Computed values

* cubic TiW(111) [bcc (111)] grown on rhombohedral InGaZnO₄(112̄0): r2SCAN+rVV10 (remark: this method failed a lab check: work of separation) work of separation 3.42 J/m2
* hexagonal LaSeF(0001) grown on rhombohedral GeSb₂Te₄(0001): r2SCAN+rVV10 work of separation 0.24 J/m2, minimum distance across the interface d_min 3.20 Å, interfacial dipole 0.02 eV
* monoclinic Bi₂In₄S₉(100) grown on rhombohedral NaLuS₂(101̄4): r2SCAN+rVV10 work of separation 0.42 J/m2, minimum distance across the interface d_min 2.62 Å, interfacial dipole 0.66 eV
* half-Heusler TaRuSb(110) grown on orthorhombic YF₃(010): r2SCAN+rVV10 work of separation 0.98 J/m2, minimum distance across the interface d_min 2.07 Å, interfacial dipole 0.36 eV
* Au(111)–rhombohedral MoB2-type MoB₂(011̄2) interface: r2SCAN+rVV10 work of separation 2.85 J/m2, work of adhesion (capped at twice the metal surface energy) 2.45 J/m2, contact angle (CA) 0 degrees, separation between the metal and substrate slabs 1.70 Å
* cubic LaCd(110) grown on cubic CuCl(110): r2SCAN+rVV10 (remark: this method failed a lab check: work of separation) work of separation 1.68 J/m2
* I41/amd TbVO4(110) on Pnma Ca2Si(100): r2SCAN+rVV10 work of separation 0.89 J/m2, minimum distance across the interface d_min 2.25 Å, interfacial dipole 2.16 eV
* cubic ZnAl₂O₄(110) grown on orthorhombic Bi₂MoO₆(100): r2SCAN+rVV10 work of separation 1.89 J/m2, minimum distance across the interface d_min 1.84 Å, interfacial dipole -0.01 eV
* cubic Laves phase YPt₂(100) grown on orthorhombic PtSi(011): r2SCAN+rVV10 work of separation 3.23 J/m2, minimum distance across the interface d_min 2.33 Å, ΔΦ (film relative to the substrate) -1.15 eV
* Cmcm NbB(010) on P-3m1 Mg3Nb6O11(01-12): r2SCAN+rVV10 (remark: this method failed a lab check: work of separation) work of separation 3.32 J/m2
* orthorhombic SrCO₃(001) grown on orthorhombic SnWO₄(100): r2SCAN+rVV10 work of separation 0.57 J/m2, minimum distance across the interface d_min 2.25 Å, interfacial dipole -2.19 eV
* orthorhombic NbB(001) grown on monoclinic CuAl(112̄): r2SCAN+rVV10 work of separation 3.74 J/m2, minimum distance across the interface d_min 2.16 Å, ΔΦ (film relative to the substrate) -0.95 eV
* face-centered cubic Pt(111) grown on hexagonal AlN(112̄0): r2SCAN+rVV10 (remark: this method failed a lab check: work of separation) work of separation 2.93 J/m2
* P4/mmm K2PdCl4(001) on Pca21 ZrO2(100): r2SCAN+rVV10 work of separation 0.21 J/m2, minimum distance across the interface d_min 2.70 Å, interfacial dipole -0.76 eV
* trigonal PtSe₂(0001) grown on monoclinic MgV₂O₆(001): r2SCAN+rVV10 (remark: this method failed a lab check: work of separation) work of separation 0.34 J/m2
* I4/m Ti5Te4(110) on Cmcm SrSn(010): r2SCAN+rVV10 work of separation 0.69 J/m2, minimum distance across the interface d_min 3.08 Å, ΔΦ (film relative to the substrate) 1.70 eV